Calculated properties

crystal	symmetry	case	theory	remark	result
aqueous cleavage of the In-O bond of In(OH)2(H2O)-OZn(OH)(H2O)2 (a cluster model of an oxide of In, Ga, Zn or Sn, such as IGZO or ITO) by H2O2 (keeping its O-O bond)	-	with 3 extra explicit water molecules and 1 M etchant, route where the new group first attaches to the metal	ωB97M-V/SMD//B3LYP-D4	this method missed its lab check; includes the metal's uptake of water; the metal may hold too few waters; forms with a further bridge, which can be much lower, were left out	electronic energy of the reactant complex relative to the separated reactants -83.6 kJ/mol; electronic energy of the third transition state relative to the separated reactants (In-O breaks) -49.7 kJ/mol
titanium (Ti)	P6_3/mmc	point defect Fe_i	r2SCAN	-	magnetic moment of Fe 0 μB; relaxation volume 12.3 Å³; shortest Fe-Ti distance 2.05 Å
Ge4SeS3	P-1	interstitial F, an ordered alloy	r2SCAN+rVV10 with HSE06 band edges	a lower state may be missing	transition level above valence band (+1/-1) 0.89 eV; transition level below conduction band (+1/-1) 0.72 eV
a single Mn adatom on Ag(100)	-	-	PBEsol	the same calculation in r2SCAN+rVV10 missed its lab check on barriers	hopping diffusion barrier in the easiest direction 0.587 eV; barrier for exchange with a surface atom 0.567 eV